bare Ru(0001) vs. a-HfO2 (6.7 OH/nm²), initial uptake of (cyclopentadienyl)tris(dimethylamido)hafnium after the inhibitor bis(dimethylamino)dimethylsilane (100 Pa; a layer with a one-molecule gap in each cell wherever it stays), p_precursor = 10 Pa; transition-state theory on rev-vdW-DF2//r²SCAN+rVV10 (no better than guessing on published processes) (remark: this method missed its lab check on sticking probabilities; first steps on ideal surfaces, not a film's selectivity; one patch of a glass that a learned potential made; this approach missed its lab check on selectivity; uptake on HfO2 is rough; uptake on Ru(0001) may be too high); log10 uptake rate on Ru(0001) minus log10 uptake rate on HfO2 at 150 °C: 3.8; log10 uptake rate on Ru(0001) minus log10 uptake rate on HfO2 at 250 °C: 4.3; log10 uptake rate on Ru(0001) minus log10 uptake rate on HfO2 at 350 °C: 3.7